Relaxed structures from a DFT study of interstitial Ga at the Frank partial of interstitial type in Si (Fd-3m)

They can include metastable forms and reference structures, such as a clean host or a free molecule. Learned potentials proposed many of the starting structures, and made any amorphous part.

The defect in the dipole's cell (GaSi624), relaxed in r2SCAN:
625
Lattice="20.0514 -20.3168 -0.0005 20.2121 20.3168 -0.0013 0 0 15.3992" pbc="T T T"
Si 25.357 -12.412 0.023
Si 18.647 -9.761 0.021
Si 14.152 -9.111 0.004
Si 20.893 -9.027 0.041
Si 14.152 -6.733 0.044
Si 28.141 3.342 0.01
Si 25.59 6.823 0.042
Si 18.808 9.018 0.038
Si 21.056 9.772 0.016
Si 14.333 12.391 0.02
Si 25.369 -10.072 0.06
Si 27.658 -9.557 0.104
Si 27.647 -7.181 0.118
Si 20.913 -6.68 0.081
Si 29.922 -6.628 0.127
Si 23.188 -6.016 0.101
Si 16.386 -5.88 0.068
Si 23.225 -3.648 0.139
Si 16.395 -3.505 0.119
Si 11.803 -2.804 0.122
Si 18.672 -2.734 0.128
Si 21.055 2.751 0.114
Si 23.333 3.521 0.119
Si 16.467 3.599 0.138
Si 23.362 5.91 0.064
Si 16.511 5.974 0.099
Si 9.784 6.544 0.133
Si 18.791 6.665 0.077
Si 12.052 7.118 0.119
Si 12.047 9.496 0.101
Si 14.328 10.045 0.058
Si 29.924 -4.249 0.161
Si 25.507 -2.977 0.162
Si 18.727 -0.363 0.19
Si 21.003 0.377 0.191
Si 14.179 2.888 0.167
Si 9.762 4.15 0.178
Si 25.504 -0.572 0.304
Si 14.183 0.471 0.28
Si 11.919 -0.294 0.428
Si 29.325 1.374 0.368
Si 27.848 -0.406 0.501
Si 8.286 -1.333 1.47
Si 5.998 -1.131 1.594
Si 33.461 1.196 1.556
Si 35.738 -1.909 1.727
Si 33.609 -1.069 1.664
Si 5.941 1.13 1.655
Si 3.828 1.955 1.738
Si 37.771 1.983 1.733
Si 22.059 18.354 1.73
Si 19.909 19.162 1.749
Si 19.71 -19.144 1.751
Si 17.556 -15.991 1.839
Si 6.377 -4.751 1.841
Si 8.498 -3.624 1.842
Si 31.182 1.632 1.794
Si 22.116 16.014 1.834
Si 24.116 -16.065 1.872
Si 19.752 -15.205 1.856
Si 26.444 -13.264 1.948
Si 13.119 -13.108 1.883
Si 19.752 -12.875 1.9
Si 15.297 -12.182 1.898
Si 21.987 -12.155 1.922
Si 15.293 -9.833 1.932
Si 10.824 -9.528 1.896
Si 10.862 -7.158 1.892
Si 33.306 -4.737 1.891
Si 35.593 -4.225 1.864
Si 6.363 4.73 1.902
Si 33.376 4.898 1.876
Si 28.855 7.296 1.893
Si 22.208 9.032 1.943
Si 28.9 9.656 1.901
Si 24.431 9.903 1.92
Si 17.703 12.153 1.917
Si 24.429 12.259 1.884
Si 19.936 12.886 1.895
Si 13.248 13.248 1.944
Si 26.61 13.242 1.865
Si 19.921 15.219 1.852
Si 28.745 -10.467 2.033
Si 22.007 -9.822 1.963
Si 24.284 -9.209 1.989
Si 17.517 -9.001 1.951
Si 31.006 -7.545 2.041
Si 24.302 -6.851 2.025
Si 17.528 -6.644 1.992
Si 12.987 -6.01 1.974
Si 19.787 -5.884 2.01
Si 12.974 -3.58 2.038
Si 24.505 2.727 2.018
Si 19.906 3.525 2.043
Ga 26.79 3.628 1.998
Si 31.234 3.924 1.972
Si 19.938 5.891 2.003
Si 26.763 6.106 1.959
Si 13.121 6.191 2.047
Si 22.202 6.667 1.981
Si 15.401 6.817 2.02
Si 8.7 7.474 2.044
Si 15.418 9.181 1.985
Si 17.692 9.815 1.959
Si 10.966 10.402 2.031
Si 26.584 -6.251 2.051
Si 26.616 -3.853 2.09
Si 19.817 -3.523 2.05
Si 22.102 -2.806 2.065
Si 15.237 -2.73 2.051
Si 22.139 -0.43 2.118
Si 17.584 0.422 2.122
Si 17.615 2.798 2.065
Si 10.799 3.147 2.137
Si 13.081 3.788 2.083
Si 28.931 -3.366 2.205
Si 15.316 -0.338 2.177
Si 24.396 0.338 2.173
Si 10.877 0.714 2.428
Si 28.867 -1.024 2.568
Si 8.818 -0.067 3.333
Si 5.015 -1.917 3.541
Si 30.824 0.049 3.45
Si 34.554 1.954 3.494
Si 32.514 -1.586 3.633
Si 2.857 -1.154 3.644
Si 36.783 -1.133 3.648
Si 36.722 1.184 3.63
Si 7.144 1.596 3.574
Si 20.733 -18.343 3.677
Si 2.822 1.158 3.662
Si 18.877 18.361 3.669
Si 20.827 -16.002 3.776
Si 23.046 -15.269 3.799
Si 16.485 -15.219 3.779
Si 23.078 -12.957 3.844
Si 16.441 -12.894 3.817
Si 18.652 -12.095 3.832
Si 11.963 -10.19 3.827
Si 7.569 -7.668 3.802
Si 9.708 -6.515 3.807
Si 5.171 -4.204 3.756
Si 9.725 -4.13 3.792
Si 32.245 -3.888 3.827
Si 7.448 3.877 3.823
Si 34.532 4.249 3.777
Si 29.974 6.655 3.835
Si 32.13 7.768 3.811
Si 27.74 10.291 3.824
Si 21.05 12.113 3.823
Si 23.26 12.93 3.805
Si 16.61 12.961 3.836
Si 16.623 15.28 3.787
Si 23.215 15.251 3.764
Si 18.84 16.017 3.769
Si 25.36 -12.409 3.874
Si 25.374 -10.069 3.912
Si 18.656 -9.754 3.872
Si 14.127 -9.14 3.861
Si 20.904 -9.013 3.892
Si 14.141 -6.752 3.898
Si 20.927 -6.663 3.931
Si 16.376 -5.89 3.921
Si 23.348 3.513 3.934
Si 29.932 4.281 3.869
Si 23.365 5.905 3.902
Si 16.511 5.974 3.948
Si 18.791 6.665 3.924
Si 25.589 6.826 3.869
Si 18.809 9.017 3.886
Si 25.583 9.21 3.859
Si 21.056 9.771 3.863
Si 14.33 10.043 3.908
Si 14.335 12.389 3.869
Si 27.661 -9.552 3.956
Si 27.66 -7.175 3.974
Si 29.944 -6.66 4.009
Si 23.206 -5.984 3.951
Si 23.249 -3.607 3.987
Si 16.389 -3.512 3.97
Si 25.537 -2.905 4.014
Si 11.802 -2.803 3.973
Si 18.668 -2.738 3.978
Si 18.724 -0.366 4.04
Si 21.002 0.374 4.034
Si 21.063 2.75 3.974
Si 27.945 2.798 3.951
Si 14.179 2.887 4.016
Si 16.467 3.599 3.987
Si 9.764 4.149 4.028
Si 9.785 6.544 3.983
Si 12.053 7.117 3.97
Si 12.049 9.495 3.954
Si 29.962 -4.297 4.083
Si 25.539 -0.481 4.117
Si 14.181 0.47 4.129
Si 11.917 -0.294 4.278
Si 27.821 0.251 4.278
Si 8.283 -1.331 5.321
Si 5.995 -1.13 5.443
Si 33.642 1.169 5.443
Si 31.347 1.364 5.383
Si 33.729 -1.097 5.539
Si 5.939 1.131 5.503
Si 19.703 -19.144 5.59
Si 35.829 -1.945 5.597
Si 3.827 1.955 5.587
Si 37.763 1.983 5.564
Si 22.053 18.357 5.574
Si 19.899 19.161 5.591
Si 24.118 -16.065 5.72
Si 17.569 -15.991 5.694
Si 19.763 -15.204 5.71
Si 13.09 -13.183 5.723
Si 15.273 -12.216 5.743
Si 10.811 -9.542 5.749
Si 10.857 -7.167 5.743
Si 6.375 -4.747 5.694
Si 33.329 -4.744 5.749
Si 35.62 -4.249 5.721
Si 8.497 -3.622 5.693
Si 31.2 3.683 5.706
Si 33.32 4.805 5.703
Si 24.425 12.266 5.739
Si 19.936 12.885 5.742
Si 26.606 13.248 5.719
Si 19.921 15.218 5.698
Si 22.113 16.017 5.68
Si 26.445 -13.264 5.797
Si 19.759 -12.872 5.751
Si 21.994 -12.15 5.772
Si 15.282 -9.86 5.779
Si 22.015 -9.815 5.813
Si 24.291 -9.196 5.837
Si 17.509 -9.011 5.8
Si 17.526 -6.651 5.84
Si 12.981 -6.016 5.825
Si 6.364 4.73 5.751
Si 26.733 6.051 5.796
Si 22.203 6.663 5.823
Si 28.826 7.275 5.76
Si 22.205 9.029 5.791
Si 15.42 9.18 5.834
Si 28.881 9.646 5.755
Si 17.693 9.816 5.807
Si 24.424 9.911 5.775
Si 17.703 12.154 5.764
Si 13.258 13.242 5.799
Si 28.748 -10.466 5.883
Si 31.019 -7.559 5.913
Si 24.312 -6.834 5.871
Si 26.594 -6.225 5.896
Si 19.788 -5.882 5.858
Si 26.625 -3.817 5.93
Si 12.97 -3.584 5.888
Si 19.82 -3.519 5.898
Si 22.108 -2.793 5.914
Si 15.233 -2.733 5.901
Si 24.496 2.746 5.881
Si 17.611 2.796 5.916
Si 19.901 3.525 5.892
Si 26.768 3.589 5.854
Si 13.083 3.785 5.933
Si 19.937 5.89 5.851
Si 13.123 6.186 5.896
Si 15.402 6.816 5.87
Si 8.701 7.474 5.893
Si 10.972 10.392 5.893
Si 28.908 -3.2 5.991
Si 22.14 -0.415 5.966
Si 15.312 -0.34 6.027
Si 24.409 0.346 6.013
Si 17.579 0.421 5.97
Si 10.8 3.146 5.987
Si 28.817 -0.759 6.277
Si 10.877 0.713 6.279
Si 8.816 -0.064 7.183
Si 30.839 0.072 7.217
Si 5.007 -1.911 7.389
Si 7.139 1.595 7.424
Si 34.634 1.951 7.391
Si 20.728 -18.342 7.521
Si 32.52 -1.582 7.452
Si 2.847 -1.154 7.493
Si 36.824 -1.139 7.521
Si 2.816 1.158 7.508
Si 36.786 1.176 7.497
Si 18.908 18.355 7.534
Si 20.837 -16.002 7.626
Si 23.053 -15.268 7.649
Si 16.476 -15.22 7.621
Si 5.166 -4.198 7.605
Si 9.724 -4.131 7.641
Si 29.969 4.193 7.646
Si 34.52 4.244 7.612
Si 32.127 7.743 7.647
Si 16.638 15.267 7.647
Si 23.21 15.259 7.613
Si 18.851 16.012 7.624
Si 23.083 -12.955 7.693
Si 16.438 -12.897 7.661
Si 25.363 -12.404 7.722
Si 18.651 -12.096 7.678
Si 11.96 -10.209 7.669
Si 18.655 -9.755 7.72
Si 14.122 -9.151 7.705
Si 20.904 -9.012 7.74
Si 7.566 -7.669 7.652
Si 14.139 -6.76 7.744
Si 9.706 -6.518 7.656
Si 32.248 -3.878 7.667
Si 7.445 3.875 7.673
Si 29.99 6.589 7.653
Si 25.58 6.788 7.725
Si 18.807 9.018 7.736
Si 25.585 9.19 7.696
Si 21.054 9.769 7.712
Si 27.733 10.287 7.676
Si 21.048 12.113 7.672
Si 14.342 12.386 7.723
Si 23.253 12.94 7.654
Si 16.618 12.952 7.691
Si 25.378 -10.062 7.759
Si 27.665 -9.542 7.802
Si 27.66 -7.161 7.817
Si 20.927 -6.662 7.778
Si 29.929 -6.594 7.831
Si 23.206 -5.98 7.798
Si 16.374 -5.894 7.768
Si 23.247 -3.604 7.836
Si 16.388 -3.515 7.818
Si 11.801 -2.805 7.823
Si 18.666 -2.739 7.826
Si 21.057 2.749 7.822
Si 27.903 2.832 7.807
Si 23.339 3.525 7.805
Si 16.469 3.598 7.84
Si 23.346 5.91 7.759
Si 16.512 5.973 7.799
Si 9.785 6.541 7.832
Si 18.792 6.665 7.774
Si 12.056 7.105 7.821
Si 12.055 9.477 7.804
Si 14.332 10.04 7.759
Si 29.939 -4.195 7.876
Si 25.533 -2.9 7.861
Si 18.718 -0.366 7.887
Si 20.992 0.375 7.881
Si 14.18 2.886 7.869
Si 9.761 4.147 7.877
Si 25.521 -0.474 7.969
Si 14.183 0.469 7.981
Si 11.918 -0.295 8.129
Si 27.781 0.289 8.114
Si 8.279 -1.329 9.168
Si 31.367 1.38 9.152
Si 5.99 -1.129 9.293
Si 33.653 1.16 9.296
Si 35.816 -1.945 9.444
Si 33.707 -1.106 9.385
Si 5.932 1.131 9.354
Si 3.817 1.953 9.438
Si 37.795 1.984 9.433
Si 22.062 18.357 9.436
Si 19.727 -19.145 9.451
Si 17.574 -15.99 9.534
Si 6.371 -4.742 9.54
Si 8.494 -3.62 9.54
Si 31.196 3.679 9.544
Si 33.316 4.805 9.54
Si 22.117 16.018 9.535
Si 19.912 19.161 9.458
Si 24.116 -16.067 9.572
Si 19.765 -15.203 9.553
Si 26.444 -13.265 9.645
Si 13.09 -13.185 9.566
Si 19.761 -12.872 9.597
Si 15.273 -12.218 9.587
Si 21.994 -12.15 9.619
Si 15.28 -9.861 9.626
Si 10.812 -9.551 9.591
Si 17.508 -9.013 9.646
Si 10.858 -7.173 9.588
Si 33.324 -4.74 9.596
Si 35.617 -4.25 9.567
Si 6.362 4.729 9.601
Si 28.846 7.238 9.588
Si 22.202 9.032 9.642
Si 28.889 9.62 9.59
Si 24.422 9.91 9.611
Si 17.706 12.15 9.62
Si 24.423 12.266 9.578
Si 19.938 12.883 9.596
Si 13.255 13.245 9.644
Si 26.601 13.253 9.565
Si 19.926 15.216 9.553
Si 28.746 -10.468 9.728
Si 22.014 -9.816 9.66
Si 24.29 -9.197 9.684
Si 31.013 -7.554 9.721
Si 24.308 -6.835 9.718
Si 17.523 -6.653 9.688
Si 26.59 -6.227 9.742
Si 12.982 -6.019 9.671
Si 19.784 -5.884 9.705
Si 12.972 -3.586 9.736
Si 19.816 -3.521 9.747
Si 24.487 2.743 9.745
Si 19.912 3.526 9.75
Si 26.749 3.604 9.722
Si 19.935 5.891 9.705
Si 26.731 6.057 9.662
Si 13.123 6.185 9.749
Si 22.198 6.666 9.684
Si 15.402 6.815 9.721
Si 8.7 7.473 9.741
Si 15.42 9.179 9.686
Si 17.693 9.813 9.66
Si 10.969 10.394 9.721
Si 26.622 -3.819 9.773
Si 28.901 -3.183 9.824
Si 22.102 -2.796 9.762
Si 15.235 -2.733 9.751
Si 22.121 -0.417 9.814
Si 17.586 0.42 9.825
Si 17.618 2.796 9.768
Si 10.798 3.146 9.836
Si 13.08 3.784 9.784
Si 15.316 -0.34 9.878
Si 24.379 0.341 9.86
Si 28.799 -0.73 10.113
Si 10.875 0.713 10.127
Si 8.815 -0.065 11.031
Si 30.836 0.115 10.995
Si 5.013 -1.913 11.244
Si 34.636 1.955 11.24
Si 32.484 -1.573 11.297
Si 36.783 1.176 11.347
Si 7.139 1.596 11.272
Si 20.729 -18.344 11.388
Si 2.855 -1.153 11.351
Si 36.801 -1.14 11.374
Si 2.818 1.159 11.369
Si 34.536 4.251 11.444
Si 18.892 18.356 11.388
Si 20.826 -16.003 11.479
Si 23.045 -15.272 11.5
Si 16.487 -15.217 11.46
Si 23.076 -12.96 11.542
Si 16.443 -12.895 11.504
Si 18.653 -12.096 11.524
Si 11.963 -10.203 11.516
Si 7.569 -7.667 11.49
Si 9.707 -6.514 11.499
Si 5.169 -4.2 11.458
Si 9.724 -4.128 11.486
Si 32.236 -3.878 11.512
Si 7.446 3.877 11.523
Si 29.987 4.196 11.499
Si 30.001 6.594 11.501
Si 32.135 7.75 11.491
Si 25.581 9.219 11.536
Si 27.741 10.29 11.508
Si 21.05 12.114 11.525
Si 23.257 12.934 11.503
Si 16.613 12.954 11.542
Si 16.633 15.27 11.497
Si 23.213 15.254 11.464
Si 18.847 16.012 11.474
Si 25.357 -12.413 11.57
Si 25.369 -10.074 11.606
Si 18.654 -9.757 11.567
Si 27.657 -9.557 11.648
Si 14.126 -9.147 11.552
Si 20.901 -9.017 11.588
Si 14.141 -6.757 11.592
Si 20.921 -6.668 11.626
Si 29.928 -6.65 11.647
Si 23.197 -5.993 11.646
Si 16.377 -5.892 11.617
Si 27.918 2.824 11.647
Si 23.353 5.916 11.615
Si 16.511 5.974 11.649
Si 18.791 6.666 11.628
Si 25.573 6.833 11.57
Si 18.807 9.018 11.589
Si 12.048 9.495 11.65
Si 21.054 9.771 11.566
Si 14.33 10.042 11.608
Si 14.336 12.388 11.571
Si 27.648 -7.182 11.659
Si 29.94 -4.283 11.662
Si 23.235 -3.617 11.684
Si 16.391 -3.513 11.668
Si 25.518 -2.93 11.709
Si 11.802 -2.803 11.67
Si 18.67 -2.737 11.678
Si 18.729 -0.365 11.744
Si 21.01 0.375 11.747
Si 21.072 2.751 11.683
Si 14.177 2.886 11.716
Si 23.363 3.527 11.681
Si 16.464 3.598 11.687
Si 9.762 4.149 11.727
Si 9.784 6.543 11.682
Si 12.052 7.117 11.668
Si 25.476 -0.503 11.805
Si 14.182 0.469 11.829
Si 27.71 0.237 11.948
Si 11.918 -0.294 11.976
Si 31.368 1.414 12.941
Si 8.286 -1.331 13.019
Si 5.998 -1.13 13.145
Si 33.644 1.163 13.135
Si 33.663 -1.101 13.242
Si 5.94 1.131 13.206
Si 19.704 -19.143 13.31
Si 35.78 -1.937 13.298
Si 3.828 1.955 13.291
Si 37.763 1.982 13.298
Si 22.056 18.356 13.285
Si 19.904 19.162 13.307
Si 24.116 -16.064 13.422
Si 17.553 -15.991 13.39
Si 19.749 -15.209 13.407
Si 13.109 -13.162 13.408
Si 19.748 -12.88 13.449
Si 15.287 -12.206 13.432
Si 10.818 -9.533 13.436
Si 10.859 -7.161 13.433
Si 6.377 -4.749 13.39
Si 33.317 -4.74 13.44
Si 35.61 -4.245 13.416
Si 8.499 -3.623 13.39
Si 31.246 3.722 13.396
Si 33.352 4.827 13.37
Si 28.863 7.279 13.429
Si 28.89 9.648 13.43
Si 24.427 12.266 13.43
Si 19.936 12.885 13.446
Si 26.61 13.244 13.413
Si 19.922 15.218 13.405
Si 22.115 16.015 13.385
Si 26.443 -13.263 13.496
Si 21.982 -12.164 13.47
Si 15.288 -9.85 13.473
Si 21.997 -9.833 13.511
Si 24.271 -9.227 13.534
Si 17.514 -9.007 13.495
Si 17.528 -6.647 13.538
Si 12.985 -6.012 13.52
Si 26.794 3.705 13.515
Si 6.363 4.73 13.451
Si 26.732 6.123 13.493
Si 22.201 6.668 13.539
Si 22.206 9.033 13.493
Si 15.418 9.181 13.535
Si 17.692 9.816 13.511
Si 24.426 9.913 13.465
Si 17.703 12.154 13.471
Si 13.249 13.246 13.493
Si 28.744 -10.465 13.579
Si 31.004 -7.539 13.581
Si 24.277 -6.875 13.567
Si 26.552 -6.289 13.59
Si 19.789 -5.881 13.557
Si 26.569 -3.909 13.617
Si 12.972 -3.582 13.585
Si 19.823 -3.516 13.599
Si 28.863 -3.409 13.593
Si 22.113 -2.795 13.618
Si 15.236 -2.731 13.6
Si 17.609 2.797 13.612
Si 24.54 2.757 13.622
Si 19.896 3.526 13.593
Si 13.081 3.787 13.632
Si 19.936 5.891 13.555
Si 13.121 6.19 13.597
Si 15.401 6.817 13.571
Si 8.7 7.475 13.591
Si 10.965 10.406 13.577
Si 22.158 -0.411 13.682
Si 15.314 -0.339 13.727
Si 24.438 0.342 13.739
Si 17.582 0.421 13.673
Si 10.799 3.147 13.687
Si 28.695 -1.071 13.779
Si 10.878 0.713 13.977
Si 30.645 -0.102 14.495
Si 8.819 -0.067 14.882
Si 5.016 -1.916 15.091
Si 32.407 -1.569 15.141
Si 7.145 1.596 15.124
Si 34.566 1.962 15.103
Si 20.733 -18.343 15.232
Si 2.858 -1.155 15.197
Si 36.789 -1.133 15.217
Si 2.821 1.157 15.215
Si 36.73 1.182 15.211
Si 18.881 18.36 15.235
Si 20.826 -16.003 15.327
Si 23.045 -15.271 15.35
Si 16.462 -15.219 15.321
Si 7.573 -7.674 15.344
Si 5.171 -4.204 15.306
Si 9.726 -4.131 15.339
Si 34.5 4.261 15.315
Si 32.209 7.852 15.341
Si 16.623 15.28 15.349
Si 23.215 15.252 15.314
Si 18.84 16.016 15.323
Si 23.075 -12.959 15.393
Si 16.431 -12.895 15.362
Si 18.644 -12.1 15.378
Si 11.995 -10.132 15.365
Si 9.71 -6.518 15.352
Si 32.224 -3.883 15.354
Si 7.447 3.877 15.373
Si 30.171 4.485 15.353
Si 30.09 6.795 15.354
Si 25.585 9.208 15.389
Si 27.745 10.282 15.366
Si 21.051 12.114 15.374
Si 23.26 12.931 15.355
Si 16.609 12.961 15.393
